Computed values

MnPtSe2S2 (space group P2/m, monoclinic), 4/4 SL by r2SCAN+rVV10 → mean Se–neighbor distance (3 nearest neighbors) 2.488 Å, mean S–neighbor distance (3 nearest neighbors) 2.391 Å
ordered InSe0.5S0.5 (space group Pmn21, orthorhombic), 2/2 SL by r²SCAN → mean Se–neighbor distance (3 nearest neighbors) 2.663 Å
In3GaTeSeS2 (space group Pm), 2 + 2 superlattice by GGA-PBEsol → mean Se–neighbor distance (3 nearest neighbors) 2.613 Å, mean Te–neighbor distance (3 nearest neighbors) 2.786 Å
Rb2Pt3Se2S2 (space group Cmmm, orthorhombic), 2/2 SL by r²SCAN → mean Se–neighbor distance (3 nearest neighbors) 2.466 Å
ZrTiSe2S2 (space group P21/m, monoclinic), 2/2 SL by r2SCAN+D3(BJ) → mean Se–neighbor distance (3 nearest neighbors) 2.627 Å, mean S–neighbor distance (3 nearest neighbors) 2.487 Å
ordered Nb2Se1.5S1.5 (space group Pm, monoclinic), 1/1 SL by r²SCAN → mean Se–neighbor distance (3 nearest neighbors) 2.603 Å